Simulation summary

Compound	Space group	Case	Method	Remark	Result
ordered Ge₀.₄Si₀.₆	C2/m	-	PBEsol	-	lattice constant a 6.758 Å; lattice constant b 3.904 Å; lattice constant c 16.06 Å
Al₂AsGa₃Sb₄	Cm	neutral antisite antimony on the gallium sublattice (SbGa) (site 3 of 3), 30 atoms per supercell	r2SCAN	-	density of states within about 0.4 eV of the Fermi level 0.151 states/eV per atom
ordered Ga₀.₅Al₀.₅N	Pmn2₁	arsenic dopant on a nitrogen site (AsN) (next to 1 Al and 3 Ga), 1 in every 16 substituted	MACE-MPA-0+D3(BJ) (machine-learned potential)	-	substitution energy 4.0 eV
CdFeMg₆O₈	P4/mmm	neutral oxygen vacancy (VO) (next to 1 Cd, 1 Fe and 4 Mg), 32 atoms per supercell	PBE	-	density of states within about 0.4 eV of the Fermi level 0.169 states/eV per atom; spin polarisation near the Fermi level -86.66 %; net spin moment of the cell 7.999 μB; largest spin moment on one atom 3.564 μB
Mg14AgSb	P-6m2	neutral Mg interstitial, 32-atom cell	r2SCAN	-	density of states within about 0.4 eV of the Fermi level 0.348 states/eV per atom
rutile GeO2	P42/mnm	(001) surface, 4.3 Å film	r2SCAN	-	electron affinity 6.1 eV
Ru	-	(111)-oriented slab, thickness ≈ 11 Å	PBEsol	-	calculated band gap 0.0 eV
HfS₁₀Sn₄	C2/m	free-standing 2D crystal, 2-layer stack	HSE06	doubtful: the k-mesh, or the interpolation on it, may be too coarse	calculated smallest direct gap 2.213 eV
S₂Ti	Pca2₁	-	PBEsol	-	calculated smallest direct gap 0.461 eV
Ba2SnPbO6	-	(100) film, about 9 Å thick, with S for the outermost O	PBEsol	-	ionization potential 6.5 eV
RuNiSi	Pm	neutral Si vacancy (site 2 of 4), 24-atom cell	PBEsol	-	mean outward shift of the defect site's first shell of neighbours -0.032 Å; largest shift of a host atom 0.152 Å
Cu₃NiRu	I4mm	(110) face, film 7.1 angstroms in thickness	PBEsol	-	magnetic moment 0.2 μB/atom
Y2Si2O7	P21/m	Zr substituting for Y, 1 in 8	PBE0	-	calculated widest gap near the Fermi level 4.859 eV; calculated gap between filled and empty levels 2.855 eV; net spin moment of the cell 1 μB; largest spin moment on one atom 0.441 μB
GeSi₅	Imm2	-	PET-MAD-S 1.6 (machine-learned potential)	-	volume 21 Å³/atom
TiTaNi4	F-43m	neutral Ni-on-Ta antisite, 24-atom cell, from the pure elements	RPBE	doubtful: it includes the strain energy of another functional's geometry	formation energy -0.5 eV
ordered In₀.₅Ga₀.₅N	Pmc2₁	-	MACE-MPA-0+D3(BJ) (machine-learned potential)	-	volume 13 Å³/atom
AlInO₃	R3̄	-	LDA	-	calculated widest gap near the Fermi level 2.519 eV; calculated gap between filled and empty levels 2.519 eV
tetragonal PSn	-	(110) face, film 13.5 angstroms in thickness	PBEsol	-	mean distance to the nearest neighbour 2.620 Å; distance between the film's outermost nuclei 10.87 Å; shortest distance between two atoms 2.608 Å
Cl₅Cs₂FPb₂	Amm2	-	HSE06@PBE	-	calculated band gap 3.3 eV
chalcopyrite CuGaS₂	I4̄2d	neutral copper vacancy (VCu), relative to the pure elements, supercell of 32 atoms	PET-OMat-S (machine-learned potential)	-	formation energy 0.4 eV
BiSbSeTe₂	P2/m	free-standing 2D crystal, 2-layer stack	PBE+D3	-	calculated band gap 0.5 eV
AlBGaIn₂Sb₅	C2	-	PET-OMat-S (machine-learned potential)	-	shear modulus (Hill average) 24.90 GPa; Young's modulus (Hill average) 63.57 GPa; highest zone-centre vibration of the computed cell 463.8 cm⁻¹; energy of mixing from In2Ga2AlSb5 and In2B2AlSb5 in the C2221 structure -8.682 meV/atom; Poisson's ratio (Hill average) 0.276; Vickers hardness (empirical estimate) 3.760 GPa
rock-salt RbBr	Fm-3m	(110) surface, 7.4 Å film	r2SCAN	-	electron affinity 1.3 eV
diamond-cubic Ge	-	(111) face, 19.7 Å film with H-terminated surfaces	PBEsol	-	electron affinity 4.1 eV
GaSb	I4̄m2	(100) face, film 8.2 angstroms in thickness	PET-MAD-S 1.6 (machine-learned potential)	-	surface energy 0.5 J/m2
ordered W₀.₅Mo₀.₅O₂	Cm	free-standing 2D crystal, 1-layer-thick film	HSEsol	-	ionization potential 7.3 eV
wurtzite CSi	-	(112̄0) face, 7.7 Å film with H-terminated surfaces	PBE+D3	-	ionization potential 5.2 eV
ordered AlAs₀.₅Sb₀.₅	P3m1	neutral aluminum vacancy (VAl) (next to 1 As and 3 Sb), 36 atoms per supercell	HSE06	-	net spin moment of the cell 1 μB; largest spin moment on one atom 0.128 μB
BaSi	-	(001)-oriented slab, approx. thickness 10 Å, La instead of the outermost Ba	PBEsol	-	mean distance to the nearest neighbour 2.832 Å; height between the outermost atoms 8.183 Å; distance from a replaced site to the nearest atom of the rest of the film 3.065 Å
W3MoS3Se5	P3m1	Cl substituting for Se (site 4 of 5), 1 in 15	PBE	doubtful: it includes the strain energy of another functional's geometry	substitution energy 1.2 eV
Na₂S	Fm3̄m	(110) face, film 20.3 angstroms in thickness	PBE+D3(BJ)	-	electron affinity 2.2 eV
GaGeO₇ScSi	P1	-	PBEsol	-	volume 11 Å³/atom